Simulation summary

Calculations on W on α-Ga2O3(0001) with DFT-r2SCAN yield an interfacial energy per unit area (γ_int) of 1.88 J/m².
With DFT-r2SCAN, we obtain for the AlGaN2(0001)/RuGa interface an interfacial energy per unit area (γ_int) of 1.88 J/m².
With DFT-r2SCAN, we obtain for the InAlAs2(110)/ZrMo2 interface an interfacial energy per unit area (γ_int) of 0.18 J/m².
Calculations on Cr3Ge on AlP(110) with DFT-r2SCAN yield an interfacial energy per unit area (γ_int) of 1.73 J/m².
Calculations on the GaAs(100)/HfSn interface with DFT-r2SCAN yield an interfacial energy per unit area (γ_int) of 0.26 J/m².
With DFT-r2SCAN, we obtain for the CdZnTe2(001)/Hf3Ge2 interface an interfacial energy per unit area (γ_int) of 0.14 J/m².
Calculations on the InAlAs2(110)/YSi interface with DFT-r2SCAN yield an interfacial energy per unit area (γ_int) of 0.04 J/m².
Calculations on the 3C-SiC(100)/TaPd3 interface with DFT-r2SCAN yield an interfacial energy per unit area (γ_int) of 1.34 J/m².
Calculations on the F-terminated diamond(111)/MgAg interface with DFT-r2SCAN yield an interfacial energy per unit area (γ_int) of -4.79 J/m².
With DFT-r2SCAN, we obtain for the Si(100)/CoSi2 interface, with Ge segregation an interfacial energy per unit area (γ_int) of 1.25 J/m².
Calculations on ZrRu on GaN(000-1) with DFT-r2SCAN yield an interfacial energy per unit area (γ_int) of 1.09 J/m².
With DFT-r2SCAN, we obtain for the 4H-SiC(000-1)/ErGa3 interface an interfacial energy per unit area (γ_int) of 1.44 J/m².
With DFT-r2SCAN, we obtain for the BP(001)/ScCu interface an interfacial energy per unit area (γ_int) of -0.36 J/m².
With DFT-r2SCAN, we obtain for the CdS(0001)/RuB2 interface an interfacial energy per unit area (γ_int) of 1.50 J/m².
Calculations on the H-terminated diamond(111)/NiSb interface with DFT-r2SCAN yield an interfacial energy per unit area (γ_int) of -0.52 J/m².
Calculations on YSi on Si(001), with segregated In with DFT-r2SCAN yield an interfacial energy per unit area (γ_int) of 0.85 J/m².